With PET-OMat-S (machine-learned potential), we obtain for CoIn2 in Fm-3m (remark: without LO-TO splitting) a highest zone-center phonon of 168 cm⁻¹.
Calculations on InAl2P3 in C2/m (at 1 GPa) with GFN1-xTB (tight binding) yield a volume of 23.4 Å³ per atom.
With HSE06, we obtain for tetragonal perovskite strontium stannate (at 3 gigapascals) an electron effective mass of 0.30 electron masses.
With r2SCAN, we obtain for Pd4ZnAg2 in Immm (lattice fixed to that of Pd4Ag2Hg) a mean distance to the nearest neighbour of 2.777 Å and a mean distance from the Zn site to its 12 nearest neighbours of 2.814 Å.
With PBEsol, we obtain for Cs2HfO3 in Cmce a static dielectric constant of 11.3.
Calculations on wurtzite-derived beryllium silicon nitride (-1.5% equibiaxial strain in (010)) with TASK yield a hole mass (harmonic mean over directions) of 0.622 m_e.
With r2SCAN+D3(BJ), we obtain for ordered SnS0.25Se1.5Te0.25 in P3m1 a volume of 26.6 Å³ per atom.
Calculations on C28H14Br2N4 in P-1 with rVV10 (remark: doubtful: the gap is so narrow that the bands may be crossed or inverted) yield a calculated band gap of 0.07 eV.
With revM11, we obtain for CsRbAgP in P21/m a calculated smallest direct gap of 5.927 eV.
With mBEEF, we obtain for ordered Cd0.6Zn0.4Se0.6Te0.4 in R3m a density of states within about 0.2 eV of the Fermi level of 0.230 states/eV per atom.
Calculations on Ti9O17 in P-1 (-1% equibiaxial strain in (010)) with WC yield a calculated band gap of 0.00 eV.
Calculations on TaMo2 in P6_3/mmc with MACE-MPA-0 (machine-learned potential) yield a volume of 16.7 Å³ per atom.
With PBEsol, we obtain for MgNiGaO4 in Imma (-0.5% equibiaxial strain in (100)) a volume of 9.8 Å³ per atom.
Calculations on Cr3Se4 in R-3 with r2SCAN yield a density of states within about 0.4 eV of the Fermi level of 0.692 states/eV per atom.
Calculations on HgBi2O4 in C2/m with PBEsol yield a hole mass (harmonic mean over directions) of 1.322 m_e.
With r2SCAN+rVV10, we obtain for ordered Ge0.5Si0.5C in R3m (at 3 gigapascals) a change in volume of -3.613 %.